Computed values

With r2SCAN+rVV10, we obtain for Zr3NiO [Cmcm] a formation energy per atom of -1.43 eV per atom.